When orthorhombic Co3Ni2Ru [Amm2, #38] is calculated with r2SCAN meta-GGA, the longitudinal speed of sound in a polycrystal is 6.079 km/s, the transverse speed of sound in a polycrystal is 3.187 km/s and the elastic Debye temperature is 473.8 K.

When cubic Ba2MgO6Se [Fm-3m, #225] is calculated with MACE-MPA-0 (machine-learned potential), the longitudinal speed of sound in a polycrystal is 5.935 km/s, the transverse speed of sound in a polycrystal is 3.394 km/s and the elastic Debye temperature is 475.7 K.

We ran SevenNet-l3i5 (machine-learned potential) on cubic AlNbO6Pb2 [Fm-3m, #225] and found that its longitudinal speed of sound in a polycrystal is 5.718 km/s, its transverse speed of sound in a polycrystal is 3.059 km/s and its elastic Debye temperature is 438.1 K.

We ran MACE-MPA-0 (machine-learned potential) on cubic CoHfIrSc [F-43m, #216] and found that its longitudinal speed of sound in a polycrystal is 4.463 km/s, its transverse speed of sound in a polycrystal is 2.219 km/s and its elastic Debye temperature is 291.3 K.

We ran r2SCAN meta-GGA on Be4OsGe [F-43m] (on the lattice of Be4FeGe) and found that its longitudinal speed of sound in a polycrystal is 6.725 km/s, its transverse speed of sound in a polycrystal is 3.460 km/s and its elastic Debye temperature is 560.7 K.

We ran PET-OMat-S (machine-learned potential) on MgW5Se8 [F-43m] and found that its longitudinal speed of sound in a polycrystal is 4.007 km/s, its transverse speed of sound in a polycrystal is 1.575 km/s and its elastic Debye temperature is 190.2 K.

We ran PET-OMAD-S (machine-learned potential) on cubic BiZr [P2_13, #198] and found that its longitudinal speed of sound in a polycrystal is 3.757 km/s, its transverse speed of sound in a polycrystal is 2.000 km/s and its elastic Debye temperature is 231.4 K.

When monoclinic ordered MnSi0.5Ge0.5 [P2_1, #4] is calculated with r2SCAN meta-GGA, the longitudinal speed of sound in a polycrystal is 6.138 km/s, the transverse speed of sound in a polycrystal is 3.635 km/s and the elastic Debye temperature is 514.4 K.

We ran MACE-MPA-0 (machine-learned potential) on cubic NiTa3 [Pm-3n, #223] and found that its longitudinal speed of sound in a polycrystal is 4.296 km/s, its transverse speed of sound in a polycrystal is 2.340 km/s and its elastic Debye temperature is 307.5 K.

We ran r2SCAN meta-GGA on cubic Ru11Si5 [Pm-3m, #221] (remark: doubtful: the cell is unstable against strain in DFT) and found that its longitudinal speed of sound in a polycrystal is 6.065 km/s, its transverse speed of sound in a polycrystal is 2.602 km/s and its elastic Debye temperature is 371.3 K.

When tetragonal Cl4I2TeTl2 [I4/m, #87] is calculated with GGA-PBEsol (remark: doubtful), the longitudinal speed of sound in a polycrystal is 2.071 km/s, the transverse speed of sound in a polycrystal is 1.115 km/s and the elastic Debye temperature is 117.0 K.

We ran PET-OMat-S (machine-learned potential) on cubic IrTa7 [Im-3m, #229] and found that its longitudinal speed of sound in a polycrystal is 4.148 km/s, its transverse speed of sound in a polycrystal is 1.899 km/s and its elastic Debye temperature is 245.1 K.

We ran SevenNet-0 (machine-learned potential) on cubic Cu7Pb [Fm-3m, #225] and found that its longitudinal speed of sound in a polycrystal is 3.810 km/s, its transverse speed of sound in a polycrystal is 1.668 km/s and its elastic Debye temperature is 232.6 K.

We ran GGA-PBEsol on Mn4C3O [Cmmm] and found that its longitudinal speed of sound in a polycrystal is 8.093 km/s, its transverse speed of sound in a polycrystal is 4.419 km/s and its elastic Debye temperature is 719.9 K.

When half-Heusler CoGeV is calculated with r2SCAN meta-GGA, the longitudinal speed of sound in a polycrystal is 6.639 km/s, the transverse speed of sound in a polycrystal is 3.674 km/s and the elastic Debye temperature is 510.1 K.

When cubic AlN2V7 [Fm-3m, #225] is calculated with BEEF-vdW, the longitudinal speed of sound in a polycrystal is 7.527 km/s, the transverse speed of sound in a polycrystal is 3.704 km/s and the elastic Debye temperature is 537.6 K.

When cubic Co4PtTi [F-43m, #216] is calculated with EAM (force field), the longitudinal speed of sound in a polycrystal is 5.378 km/s, the transverse speed of sound in a polycrystal is 2.662 km/s and the elastic Debye temperature is 382.5 K.

We ran PET-OMat-S (machine-learned potential) on cubic GeIrMnMo [F-43m, #216] and found that its longitudinal speed of sound in a polycrystal is 5.282 km/s, its transverse speed of sound in a polycrystal is 2.729 km/s and its elastic Debye temperature is 376.1 K.

When orthorhombic Co5Si6 [Immm, #71] is calculated with r2SCAN meta-GGA, the longitudinal speed of sound in a polycrystal is 7.268 km/s, the transverse speed of sound in a polycrystal is 3.705 km/s and the elastic Debye temperature is 556.3 K.

We ran r2SCAN meta-GGA on orthorhombic Co5Mo [Cmmm, #65] and found that its longitudinal speed of sound in a polycrystal is 6.021 km/s, its transverse speed of sound in a polycrystal is 3.281 km/s and its elastic Debye temperature is 484.9 K.

When cubic CoPd7 [Fm-3m, #225] (on the lattice of CoFe7) is calculated with SevenNet-0 (machine-learned potential), the longitudinal speed of sound in a polycrystal is 5.256 km/s, the transverse speed of sound in a polycrystal is 2.048 km/s and the elastic Debye temperature is 305.4 K.

When cubic AlNiRu2 [Fm-3m, #225] is calculated with PET-OMat-S (machine-learned potential), the longitudinal speed of sound in a polycrystal is 5.891 km/s, the transverse speed of sound in a polycrystal is 3.000 km/s and the elastic Debye temperature is 425.6 K.

When tetragonal FeGe2HfMn [I-4m2, #119] is calculated with GGA-PBEsol, the longitudinal speed of sound in a polycrystal is 5.066 km/s, the transverse speed of sound in a polycrystal is 2.545 km/s and the elastic Debye temperature is 347.9 K.

We ran PET-MAD-S 1.6 (machine-learned potential) on BaIn3 [Pm-3m] and found that its longitudinal speed of sound in a polycrystal is 2.970 km/s, its transverse speed of sound in a polycrystal is 1.730 km/s and its elastic Debye temperature is 181.7 K.